## Ti₂V₂Mn (I4/mmm, tetragonal)
MACE-MPA-0 (machine-learned potential) results
average volume per atom: 14.0 A^3/atom

## SnSi₁₁ (Pm, monoclinic), V_{Si}⁰ (site 8 of 11), periodic cell with 24 atoms
AK13 results
calculated energy of the lowest unoccupied state relative to the highest occupied state: 0.000 eV

## Zr₄SiC₂P(112̄0) (P6̄m2, hexagonal), d_slab = 8.4 Å
r2SCAN+SOC results
mean density of states in a window of roughly ±0.2 eV centred on EF: 0.324 states/eV per atom

## Nb₂RhAl₃(101̄0) (P6₃/mmc, hexagonal), d_slab = 9.0 Å
PBEsol+DMFT results
calculated energy gap: 0.00 eV